When the reaction HCl* + O* → OH* + Cl* on Ni(111) is calculated with optB88-vdW//rev-vdW-DF2 (remark: the same calculation in rev-vdW-DF2 missed its lab check; the path may rise further; only an estimate, as no saddle converged; the top lies below the separated reactants or products), the barrier height from the separately adsorbed reactants is -0.06 eV.
When the reaction MoH2(EtCp)2* + O* → MoH2(EtCp)* + cyclo[C(CH2CH3)(O)CHCHCHCH]* on Mo(110) precovered with 9.1 O per nm² (1.75 nm² cell) is calculated with rev-vdW-DF2 (remark: this method missed its lab check on clean surfaces' barriers; an adsorbate's ring lies on the surface, and has nearly left its metal; the barrier may be too low, as DFT didn't follow the whole path; DFT didn't follow the whole path), the barrier height from the separately adsorbed reactants is 1.85 eV.
When acac(ads) + NH₃(ads) → Hacac(ads) + NH₂(ads) on Rh(100) (Hacac: acetylacetone (enol), acac: acetylacetonate) is calculated with optB88-vdW//rev-vdW-DF2 (remark: the same calculation in rev-vdW-DF2 missed its lab check), the barrier height from the separately adsorbed reactants is 0.74 eV.
When the surface reaction Ta(CH₃O)₃(NH)(ads) + H(ads) → Ta(CH₃O)₂(NH)(ads) + CH₃OH(ads) on N-terminated ε-TaN(101̄1) is calculated with rev-vdW-DF2 (remark: this method missed its lab check; a lower path, on which other bonds change too, may exist; only an estimate, as no saddle converged), the barrier height from the separately adsorbed reactants is 2.20 eV.
We ran rev-vdW-DF2 on the Langmuir–Hinshelwood step RuCl₂(CO)₃* + O* → RuCl₂(CO)₂* + CO₂* on the (0001) surface of Ru precovered with 10.1 O per nm² (1.59 nm² cell) (remark: this method missed its lab check on clean surfaces' barriers; the barrier may be too high, as the path starts above the reactants' lowest state; the barrier may be too low, as DFT didn't follow the whole path; a lower path may have been missed; DFT didn't follow the whole path) and found that its barrier height from the separately adsorbed reactants is 2.05 eV.
We ran RPBE//rev-vdW-DF2 on the ZrI₂* + H* → ZrI* + HI* step on Al-terminated ZrAl₃(110) with the D0₂₃ structure (remark: the path's real top is probably higher; only an estimate, as no saddle converged) and found that its barrier height from the separately adsorbed reactants is 1.79 eV.
We ran optB88-vdW//rev-vdW-DF2 on the reaction Ir(Me-amd)(CO)2* + O* → Ir(Me-amd)(CO)* + CO2* on Ir(111) precovered with 7.4 O per nm² (1.61 nm² cell, Me-amd: N,N'-dimethylacetamidinate) (remark: the same calculation in rev-vdW-DF2 missed its lab check on clean surfaces' barriers; the barrier may be too high, as the path starts above the reactants' lowest state; the barrier may be too low, as DFT didn't follow the whole path; DFT didn't follow the whole path) and found that its barrier height from the separately adsorbed reactants is 1.62 eV.
When the reaction NH3* + I* → NH2* + HI* on Si-terminated Mo5Si3(110) is calculated with optB88-vdW//rev-vdW-DF2 (remark: the same calculation in rev-vdW-DF2 missed its lab check), the barrier height from the separately adsorbed reactants is 1.98 eV.
When the conversion of adsorbed W(C₂H₅)Cl₅ and adsorbed hydrogen into adsorbed WCl₅ and adsorbed C₂H₆ on W(110) is calculated with r2SCAN+rVV10//rev-vdW-DF2 (remark: the same calculation in rev-vdW-DF2 missed its lab check; only an estimate, as no saddle converged), the barrier height from the separately adsorbed reactants is 0.17 eV.
We ran RPBE//rev-vdW-DF2 on the reaction IrF2* + H* → IrF* + HF* on Si-terminated IrSi(011) (axes b < a < c) precovered with 10.2 F per nm² (1.57 nm² cell) (remark: the surface itself rearranges; the layer rearranges into a lower form than its reference; an adsorbed state may be short-lived; the layer has a lower arrangement that the search missed; the search may have missed a lower arrangement of the layer; may include a further rebuilding of the surface) and found that its barrier height from the separately adsorbed reactants is 0.72 eV.
We ran rev-vdW-DF2 on the reaction HCl* + O* → OH* + Cl* on Al-terminated Ni2Al3(10-11) (remark: this method missed its lab check; the top lies below the separated reactants or products) and found that its barrier height from the separately adsorbed reactants is -0.03 eV.
We ran optB88-vdW//rev-vdW-DF2 on the reaction H2O* + O* → 2 OH* on Ni-terminated δ-Ni2Si(100) (axes b < a < c) precovered with 15.3 Si per nm² (1.05 nm² cell) (remark: the same calculation in rev-vdW-DF2 missed its lab check on clean surfaces' barriers; a lower minimum lies just before the saddle; the top lies below the separated reactants or products) and found that its barrier height from the separately adsorbed reactants is -0.18 eV.
When the reaction Ti(CH3)Cl3* + SiH3* → Ti(CH3)Cl2* + SiH3Cl* on Si/Ti-terminated C54-TiSi2(131) (axes a < b < c) is calculated with optB88-vdW//rev-vdW-DF2 (remark: the same calculation in rev-vdW-DF2 missed its lab check; the barrier may be too low, as DFT didn't follow the whole path), the barrier height from the separately adsorbed reactants is 1.49 eV.
We ran rev-vdW-DF2 on TiCl* + H* → Ti* + HCl* on Ti₅Si₃(0001) (mixed Si/Ti termination) (remark: this method missed its lab check; the program warned about an electronic state; the path's real top is probably higher; probably too high; only an estimate, as no saddle converged) and found that its barrier height from the separately adsorbed reactants is 3.45 eV.
When HfI₄_ad + H_ad → HfI₃_ad + HI_ad on HfSi(210) (Si-terminated, b < c < a) is calculated with r2SCAN+rVV10//rev-vdW-DF2 (remark: the same calculation in rev-vdW-DF2 missed its lab check), the barrier height from the separately adsorbed reactants is 2.11 eV.
We ran r2SCAN+rVV10//rev-vdW-DF2 on the reaction MoF5* + Si* → MoF4* + SiF* on Mo/Si-terminated tetragonal MoSi2(110) (remark: the same calculation in rev-vdW-DF2 missed its lab check; a much lower path may exist) and found that its barrier height from the separately adsorbed reactants is 1.33 eV.
We ran r2SCAN+rVV10//rev-vdW-DF2 on the reaction Pt(CH3)2(cod)* + O* → Pt(cyclo[CH2CH2CHCHCH2CHCHCH])(CH3)2* + OH* on Pt(111) (cod: 1,5-cyclooctadiene) (remark: the same calculation in rev-vdW-DF2 missed its lab check) and found that its barrier height from the separately adsorbed reactants is 1.12 eV.
We ran optB88-vdW//rev-vdW-DF2 on the reaction ZrCp2Cl2* + SiI3* → ZrCp2Cl* + SiClI3* on Si-terminated ZrSi2(021) (axes c < a < b) (remark: the same calculation in rev-vdW-DF2 missed its lab check; close to its periodic image, so may depend on the cell's size; only an estimate, as no saddle converged; the top lies below the separated reactants or products) and found that its barrier height from the separately adsorbed reactants is 0.58 eV.
We ran rev-vdW-DF2 on the surface reaction H₂O(ads) + O(ads) → 2 OH(ads) on Al/Ru-terminated RuAl(110) (remark: this method missed its lab check) and found that its barrier height from the separately adsorbed reactants is 0.30 eV.
When the reaction H2* + Cl* → HCl* + H* on Si-terminated CoSi2(111) precovered with 9.9 Cl per nm² (1.12 nm² cell) is calculated with r2SCAN+rVV10//rev-vdW-DF2 (remark: the same calculation in rev-vdW-DF2 missed its lab check on clean surfaces' barriers; the surface itself rearranges; the layer rearranges into a lower form than its reference; the layer has a lower arrangement that the search missed; the barrier may be too high, as the path starts above the reactants' lowest state; may include a further rebuilding of the surface), the barrier height from the separately adsorbed reactants is 1.88 eV and the Ea of the reverse step, with the products adsorbed apart as the reference is 2.09 eV.